DFT results

1. cubic PtFe$_{15}$ (Pm$\bar{3}$m), +0.5% uniaxial deformation along [001]: DFT (r2SCAN) net spin moment 2.5 μB/atom